compound & space group & case & functional & remark & result \\
\hline
4H-GeC & P63mc & -4.5% uniaxial strain along [0001], other dimensions held & GGA-PBEsol & - & hole mass (harmonic mean over directions) 0.402 m_e; energy relative to the unstrained cell 37.39 meV/atom; uniaxial stress, positive in tension -22.80 GPa \\
AgAlSiTe$_4$ & I$\bar{4}$ & +2.4% uniaxial strain along [001] & LAK & doubtful & hole mass (harmonic mean over directions) 0.388 m_e \\
SnZrO$_3$ & Amm2 & -0.5% biaxial strain in the (010) plane & r²SCAN & - & hole mass (harmonic mean over directions) 0.563 m_e; energy relative to the unstrained cell 0.524 meV/atom; mean in-plane stress, positive in tension -0.908 GPa \\
SrHOCl & P6$_3$mc & +2.25% biaxial strain in the (11-20) plane & MS-PBEl & doubtful & hole mass (harmonic mean over directions) 2.263 m_e \\
GeGaF$_5$ & C2/c & - & GGA-PBEsol & doubtful & hole mass (harmonic mean over directions) 7.705 m_e \\
BaSrYSbO6 & I-4 & - & GGA-PBEsol & doubtful & hole mass (harmonic mean over directions) 2.731 m_e \\
S & P3$_2$21 & +3% biaxial strain in the (11-20) plane & r²SCAN+D3(BJ) & - & hole mass (harmonic mean over directions) 1.329 m_e; energy relative to the unstrained cell 10.28 meV/atom; mean in-plane stress, positive in tension 2.312 GPa \\
YOH & F$\bar{4}$3m & on the lattice of LaOH & PBEsol+U+SOC & - & hole mass (harmonic mean over directions) 1.707 m_e \\
SrHfTeO$_6$ & P312 & - & mBJ & doubtful & hole mass (harmonic mean over directions) 7.518 m_e \\
Ge$_2$H$_4$O$_2$SSe & Pc & at 1 GPa & r²SCAN+D3(BJ)-ATM & - & hole mass (harmonic mean over directions) 1.010 m_e \\
CaSnAs$_2$O$_8$ & C2/m & - & vdW-DF-cx & - & hole mass (harmonic mean over directions) 2.048 m_e \\
Sr2CdZnO2Te2 & P3m1 & - & GGA-PBEsol & - & hole mass (harmonic mean over directions) 0.327 m_e; shear modulus (Hill average) 23.39 GPa; Young's modulus (Hill average) 60.62 GPa; elastic constant C11 90.83 GPa; elastic constant C12 42.87 GPa \\
BaTa2O6 & C2/m & - & vdW-DF-C09 & doubtful & hole mass (harmonic mean over directions) 1.201 m_e \\
Bi$_2$YS$_4$Cl & C2/m & - & r²SCAN & - & hole mass (harmonic mean over directions) 0.856 m_e; shear modulus (Hill average) 22.40 GPa; Young's modulus (Hill average) 56.27 GPa; Poisson's ratio (Hill average) 0.256; longitudinal speed of sound in a polycrystal 3.490 km/s \\
Li$_2$Nb$_2$Se$_3$S & P3m1 & - & LDA & - & hole mass (harmonic mean over directions) 0.654 m_e \\
SeOH$_2$ & Pca2$_1$ & - & revTPSS & - & hole mass (harmonic mean over directions) 1.930 m_e \\